First-principles data

Calculations on a La-on-Hf substitution adjacent to an O-site vacancy in monoclinic hafnium dioxide with HSE06 hybrid DFT yield an E_bind (energy cost of separating the pair) for (La_Hf–V_O)[2+] from La_Hf[0] + V_O[2+] of 0.70 eV, an E_bind (energy cost of separating the pair) for (La_Hf–V_O)[1+] from La_Hf[1−] + V_O[2+] of 1.27 eV, an E_bind (energy cost of separating the pair) for (La_Hf–V_O)[0] from La_Hf[1−] + V_O[1+] of 0.97 eV, an E_bind (energy cost of separating the pair) for (La_Hf–V_O)[1−] from La_Hf[1−] + V_O[0] of 0.40 eV and an E_bind (energy cost of separating the pair) for (La_Hf–V_O)[2−] from La_Hf[1−] + V_O[1−] of 0.22 eV.
Calculations on a Se-site vacancy in β-germanium(IV) selenide (space group P21/c, No. 14) (crystallographic site 4e at (0.17, 0.02, 0.19), synthesis conditions most favoring the defect) with r²SCAN+rVV10 with HSE06 band edges (remark: further charges may be stable) yield a formation energy at the VBM for charge state +2 of 0.38 eV, a formation energy at the VBM for charge state +1 of 1.22 eV, a formation energy at the VBM for charge state 0 of 0.98 eV, a formation energy at the VBM for charge state -1 of 2.80 eV and a formation energy at the VBM for charge state -2 of 4.78 eV.
With r²SCAN with HSE06 band edges, we obtain for a Cl-on-O substitution in calcium ferrite-type strontium indium oxide (Wyckoff position 4c at (0.48, 0.25, 0.28)) (remark: further charges may be stable) a charge-state transition level (1+/0) referenced to the VBM of 3.44 eV and a charge-state transition level (1+/0) under the CBM of 0.02 eV.
With r2SCAN meta-GGA, we obtain for a self-localized electron in double perovskite Sr2InNbO6 (space group P21/c, No. 14) an E_trap of 0.60 eV, an energy level below the conduction band minimum of 1.59 eV, a lattice distortion energy of 0.99 eV and a hopping energy barrier E_hop of 0.25 eV.
Calculations on MnNb3O6 (space group C2/m, No. 12) with r2SCAN meta-GGA yield a calculated smallest direct gap of 0.20 eV.
Calculations on the (110) surface of ordered GeSe0.5S0.5 (space group Pmc21, No. 26) (SeS termination above Ge) with r²SCAN+rVV10 yield an energy of occupied surface states above the valence band maximum of 0.18 eV and a half the trace of the surface stress tensor (tensile positive) of 0.1 N/m.
Calculations on Eu on La's site in Ba2LaAg5S6 (space group C2/m) with r²SCAN with HSE06 band edges yield a number of singly occupied orbitals in the 0 charge state of 6 and a number of singly occupied orbitals in the -1 charge state of 7.
With r2SCAN meta-GGA, we obtain for a random solid solution of YAs0.5V0.5O4 (space group I41/amd, No. 141) an E_mix of -0.7 meV/atom, a regular solution parameter Ω of -0.016 eV per shared site, a crystal density of 4.52 g/cm^3 and a relative excess volume V^E/V_Vegard of 0.0 %.
Calculations on an As-site vacancy in K2Mg2AsP (space group P4mm, No. 99) (in the growth regime where the defect forms most readily) with r²SCAN+rVV10 with HSE06 band edges yield an E_form (EF at midgap) of 1.04 eV.
With r2SCAN meta-GGA, we obtain for a random solid solution of Mg0.25Zn0.75Al2O4 (space group Fd-3m, No. 227) a mean Zn–O NN distance of 1.95 Å and a mean Mg–O NN distance of 1.94 Å.
With HSE06 hybrid DFT, we obtain for a Li-on-Mg substitution in ordered MgSe0.5S0.5 (space group R-3m, No. 166) (remark: further charges may be stable) a charge-state transition level (0/1−) referenced to the VBM of 0.04 eV and a charge-state transition level (0/1−) under the CBM of 2.85 eV.
Calculations on the (01-1) surface of W2O2(PO4)(P2O7) (space group P-1, No. 2) (O termination above O (out of 3 O), WOP, O, 2 O (out of 3 O) and O) with r²SCAN+U yield a surface energy γ of 0.58 J m⁻².
With r²SCAN with HSE06 band edges, we obtain for a P-on-Si substitution in calcium titanosilicate (CaTiSiO5) (space group C2/c, No. 15) (remark: further charges may be stable) a 300 K emission peak width (FWHM) for capture of a VBM hole by the 0 charge state of 0.72 eV.
With r2SCAN meta-GGA, we obtain for the (100) surface of iron tetraboride (FeB4) (space group Pnnm, No. 58) (a half layer of B termination above B) a half the trace of the surface stress tensor (tensile positive) of 1.3 N/m.
With r²SCAN with HSE06 band edges, we obtain for interstitial Rb in RTP (RTP) (in the growth regime where the defect forms most readily) (remark: further charges may be stable) a formation energy at the VBM for charge state +1 of -2.78 eV and a formation energy at the VBM for charge state 0 of 0.97 eV.
With r2SCAN meta-GGA, we obtain for Ba20Ga5Ir7O44 (space group Pm) a net magnetic moment μ of 0.00 μB per atom.